First-principles data

With r²SCAN, we obtain for SrSiAs$_{2}$O$_{8}$ in C2/m a band gap pressure coefficient of 39.7 meV/GPa, a calculated hydrostatic deformation potential of the gap (dE_g/dlnV) of -2.79 eV, a calculated derivative of the smallest direct gap with respect to ln V of -1.38 eV and a modulus of hydrostatic compression of 70.3 GPa. With r²SCAN, we obtain for Sn$_{4}$AlAu$_{5}$ in P$\bar{1}$ a calculated band gap in the presence of spin-orbit coupling of 0.00 eV. Calculations on PdFe$_{2}$Zr$_{3}$ in P4/mmm with r²SCAN yield a product of resistivity and electron mean free path along the least favourable axis of 60.7 ×10⁻¹⁶ Ω m². With r²SCAN, we obtain for UAlNa$_{2}$S$_{5}$ in Cmc2$_{1}$ an energy above the ground-state hull of 89 meV atom⁻¹, a cohesive energy of 4.32 eV atom⁻¹, a crystal density of 3.60 g/cm3 and an energy of formation including the spin-orbit interaction of -1.443 eV atom⁻¹. Calculations on ScNiNaF$_{6}$ in P$\bar{3}$1c with r2SCAN+U yield a Ni–F nearest-neighbor distance of 2.01 Å, a Sc–F nearest-neighbor distance of 2.02 Å and a Na–F nearest-neighbor distance of 2.33 Å. Calculations on Sc2TiSe4 in C2/m with r²SCAN yield a 3d orbital population per Sc atom (occupied states) of 1.7, a 3d orbital population per Ti atom (occupied states) of 2.8, an occupied Ti 3d band centre relative to the VBM of -1.93 eV, a 4p orbital population per Se atom (occupied states) of 4.7 and an occupied Se 4p band centre relative to the VBM of -3.66 eV. Calculations on C$_{11}$H$_{11}$F$_{3}$O$_{4}$ in C2 with r2SCAN+rVV10 yield an electron effective mass m* of 3.70 m₀. Calculations on Bi$_{2}$ScCs$_{3}$ in Ibam with r2SCAN+rVV10 yield a m$_{e}$* along a of 0.34 m₀, an effective mass of electrons along the crystallographic b axis of 0.45 m₀ and an electron effective mass along c of 0.48 m₀. With r²SCAN, we obtain for Mg2In3Sn4 in C2/m a wavelength at the reflectance minimum of 630 nm and a R at the reflectance dip of 74 %. With r²SCAN, we obtain for Ti3AuC in Cmcm an elastic stiffness constant C$_{44}$ of 95.9 GPa, an elastic stiffness constant C$_{55}$ of 88.9 GPa and an elastic stiffness constant C$_{66}$ of 66.3 GPa. Calculations on C$_{8}$H$_{13}$ClN$_{2}$O$_{4}$Pd in P2$_{1}$/m with r2SCAN+rVV10 yield an electron effective mass m* of 28.00 m₀. With r²SCAN, we obtain for Ir$_{5}$Sr$_{6}$O$_{15}$ in R32 a mean net atomic charge of Sr from Bader analysis of 1.64 e, a mean net atomic charge of Ir from Bader analysis of 1.44 e and a mean net atomic charge of O from Bader analysis of -1.14 e. With r2SCAN+rVV10 shifted to the HSE06 gap, we obtain for In$_{2}$Cs$_{3}$Br$_{9}$ in P6$_{3}$/mmc a direct-transition absorption onset at α = 1 × 10⁴ cm⁻¹ of 3.63 eV, a calculated absorption onset relative to the band gap of 0.20 eV, a direct-transition absorption onset at α = 10 × 10⁴ cm⁻¹ of 4.49 eV, a direct-transition absorption coefficient α(589 nm) of 0.00 per μm and a limiting efficiency of a 0.5-micrometre-thick solar cell based on the direct absorption spectrum of 0.7 %. Calculations on Cs3In2F9 in P-3m1 with r2SCAN+SOC yield a r2SCAN+SOC band gap of 4.83 eV. With r2SCAN+rVV10 shifted to the HSE06 gap, we obtain for RbK2NpS4 in P2/m a calculated absorption onset relative to the band gap of 0.45 eV, a direct-transition absorption onset at α = 10 × 10⁴ cm⁻¹ of 2.11 eV and a limiting efficiency of a 0.5-micrometre-thick solar cell based on the direct absorption spectrum of 18.6 %. With r2SCAN+rVV10, we obtain for C$_{11}$H$_{18}$N$_{2}$Sn in P$\bar{1}$ a main component V$_{zz}$ of the EFG tensor at Sn of 20.8 ×10²¹ V/m² and an asymmetry parameter of the electric field gradient at Sn of 0.71. Calculations on Sn$_{6}$NiMgSr$_{2}$ in P$\bar{3}$m1 with r²SCAN yield a spectral extent of optical hyperbolicity of 0.00 eV and an average interband contribution to Im(ε) in the 800–2500 nm range of 43. Calculations on C$_{14}$H$_{10}$MnN$_{6}$Ni in C2/m with r2SCAN+rVV10 yield a 3d orbital population per Mn atom (occupied states) of 5.2, an occupied Mn 3d band centre relative to the VBM of -2.05 eV, a 3d orbital population per Ni atom (occupied states) of 8.6, an occupied Ni 3d band centre relative to the VBM of -2.82 eV, a 2p orbital population per C atom (occupied states) of 2.6 and an occupied C 2p band centre relative to the VBM of -5.58 eV. Calculations on SnIn$_{2}$Pt$_{2}$IrY$_{3}$ in Amm2 with r²SCAN yield a calculated band gap of 0.00 eV. With r²SCAN, we obtain for Al$_{3}$Y$_{5}$C$_{4}$ in P4/mbm a shear elastic modulus of 78.4 GPa, a Young modulus of 189 GPa, a Poisson ratio of 0.21, a crystal density of 4.56 g/cm3, a modulus of hydrostatic compression of 107 GPa and a universal elastic anisotropy index of 0.06. With r2SCAN+U, we obtain for usovite-type Fe$_{2}$CuCaBa$_{2}$F$_{14}$ an elastic stiffness constant C$_{11}$ of 91.1 GPa, an elastic stiffness constant C$_{12}$ of 45.8 GPa, an elastic stiffness constant C$_{13}$ of 27.9 GPa, an elastic stiffness constant C$_{22}$ of 102 GPa, an elastic stiffness constant C$_{23}$ of 34.2 GPa and an elastic stiffness constant C$_{33}$ of 107 GPa. With r2SCAN+rVV10, we obtain for Au$_{3}$SrSb in Cmcm an Au–Sb nearest-neighbor distance of 2.60 Å and a Sr–Au nearest-neighbor distance of 3.43 Å. With r²SCAN, we obtain for Ru$_{2}$Y$_{3}$Ge$_{4}$ in C2/m an elastic stiffness constant C$_{44}$ of 41.3 GPa, an elastic stiffness constant C$_{55}$ of 63.7 GPa, an elastic stiffness constant C$_{66}$ of 74.7 GPa, an elastic stiffness constant C$_{15}$ of 10.6 GPa, an elastic stiffness constant C$_{25}$ of -6.9 GPa and an elastic stiffness constant C$_{35}$ of -25.7 GPa. Calculations on K2Cr3O10 in P21/c with r²SCAN yield a Cr–O nearest-neighbor distance of 1.58 Å and a K–O nearest-neighbor distance of 2.71 Å. With r2SCAN+U, we obtain for Mg2MnPuO6 in R3 a magnetic moment on the manganese atom of 2.79 μ_B and a magnetic moment on the plutonium atom of 3.50 μ_B. Calculations on C$_{12}$H$_{13}$NO$_{3}$RuSi in P$\bar{1}$ with r2SCAN+rVV10 shifted to the HSE06 gap yield a direct-transition absorption onset at α = 1 × 10⁴ cm⁻¹ of 3.65 eV, a calculated absorption onset relative to the band gap of 0.13 eV, a direct-transition absorption onset at α = 10 × 10⁴ cm⁻¹ of 4.55 eV, a direct-transition absorption coefficient α(589 nm) of 0.00 per μm and a limiting efficiency of a 0.5-micrometre-thick solar cell based on the direct absorption spectrum of 0.7 %. With r²SCAN, we obtain for SrLaNi4 in F-43m a lightness (L*) of 77, a color coordinate a* of 4, a CIELAB b* of -1 and a C*$_{ab}$ of 4. Calculations on Ni3C in R-3c with r²SCAN yield a spectral extent of optical hyperbolicity of 0.00 eV and an average interband contribution to Im(ε) in the 800–2500 nm range of 38. With r2SCAN shifted to the HSE06 gap, we obtain for TlVO$_{2}$(SO$_{4}$)·3H$_{2}$O in P2$_{1}$ a direct-transition absorption onset at α = 1 × 10⁴ cm⁻¹ of 4.11 eV, a calculated absorption onset relative to the band gap of 0.04 eV, a direct-transition absorption onset at α = 10 × 10⁴ cm⁻¹ of 4.63 eV, a direct-transition absorption coefficient α(589 nm) of 0.00 per μm and a limiting efficiency of a 0.5-micrometre-thick solar cell based on the direct absorption spectrum of 0.0 %. Calculations on Tb$_{2}$NdNa$_{3}$Se$_{6}$ in C2/m with r2SCAN+rVV10 yield a Tb–Se nearest-neighbor distance of 2.88 Å, a Nd–Se nearest-neighbor distance of 2.94 Å and a Na–Se nearest-neighbor distance of 2.97 Å. With r²SCAN, we obtain for Zn$_{2}$TaHf$_{3}$ in P4/mmm a compression modulus of 130 GPa. With r²SCAN, we obtain for Au$_{8}$Pt$_{2}$Mg in C2/m an intraband plasma frequency of 5.85 eV, a Fermi-surface rms average of v$_{F}$ of 7.99 ×10⁵ m/s, a resistivity–mean free path product (ρλ) of 12.2 ×10⁻¹⁶ Ω m², a smallest intraband plasma frequency of 5.71 eV, a Drude plasma energy (maximum over directions) of 5.98 eV and a ρ × λ (best axis) of 11.9 ×10⁻¹⁶ Ω m².